Simulation summary

monoclinic AlGaO₃ [C2/m, monoclinic], (100) surface, 5.2 Å thick film by HSE06@PBE -> E_vac − E_CBM 4.1 eV
CaFCl [P63/mmc], (11-20) surface, 9.8 Å film by PBEsol -> E_vac − E_CBM 1.5 eV
CdSb [Pbca, orthorhombic], (001) surface, 8.5 Å thick film by LDA -> E_vac − E_CBM 4.0 eV
GeSb₂Se₂Te₂ [R3m, rhombohedral], 2D sheet, 1L by TPSS (remark: doubtful) -> E_vac − E_CBM 4.1 eV
HfTiO₄ [C2, monoclinic], (100) surface, 7.3 Å thick film by HSEsol -> E_vac − E_CBM 4.1 eV
HfZrSn₂N₄Cl₄, 2D sheet by HSE06 -> E_vac − E_CBM 5.2 eV
WZ InP, (10-10) surface, 7.3 Å thick film by HSE06@PBE -> E_vac − E_CBM 3.9 eV [expt.: InP (F-43m): electron affinity = 4.5 eV]
Ga₂PSb [P3m1, trigonal], (11-20) surface, 8.1 Å thick film by PBE -> E_vac − E_CBM 3.7 eV
In₂CS [R3m, rhombohedral], (11-20) surface, 5.7 Å thick film by LDA -> E_vac − E_CBM 4.6 eV
CdZnO2 [P3m1], (11-20) surface, 10.1 Å film by HSE06+D3(BJ) -> E_vac − E_CBM 4.6 eV
WMoTe3S, sheet by HSEsol (remark: doubtful) -> E_vac − E_CBM 3.9 eV
InBP2 [R3m], (11-20) surface, 7.3 Å film by PBE -> E_vac − E_CBM 4.4 eV
tetragonal PbO, 2D sheet, 5 monolayers by PBE0@PBE -> E_vac − E_CBM 2.2 eV
CdI2-type MgI₂ [P-3m1, trigonal], 2D sheet, 1L by HSE06@PBE -> E_vac − E_CBM 2.4 eV
PtS₂, neutral S antisite on the Pt site in a sheet, with +2% equibiaxial in-plane strain applied to a 36-atom cell by PBEsol -> E_vac − E_CBM 4.8 eV
alpha-cristobalite SiO₂, (100) surface, 10.0 Å thick film by PBEsol -> E_vac − E_CBM 5.2 eV [expt.: SiO2 (amorphous): electron affinity = 0.9 eV (298 K)]
Ga₃AsSb₂ [I-4m2, tetragonal], (100) surface, 8.4 Å thick film by LDA -> E_vac − E_CBM 4.3 eV
GaS [R-3m, rhombohedral], 2D sheet, 1L by HSE06@PBE -> E_vac − E_CBM 3.3 eV
Bi2Sb2SeTe5, neutral Te vacancy (next to 2 Bi and 1 Sb) in a sheet, 20-atom cell by PBEsol (remark: doubtful) -> E_vac − E_CBM 4.4 eV
Al2GaP2As [Imm2], (010) surface, 17.6 Å film by PBEsol -> E_vac − E_CBM 4.4 eV
zinc-blende GaAs, (110) surface, 12.1 Å thick film by WC -> E_vac − E_CBM 3.9 eV [expt.: electron affinity = 4.07 eV (single crystal, (110) face, photoelectric threshold minus gap)]
MoS₂, 2D sheet by PBEsol -> E_vac − E_CBM 4.2 eV
CsRbPtCl₆ [F-43m, cubic], (110) surface, 14.7 Å thick film by PBEsol -> E_vac − E_CBM 5.0 eV
MoCoSi [F-43m, cubic], (110) surface, 7.8 Å thick film by PBEsol -> E_vac − E_CBM 4.8 eV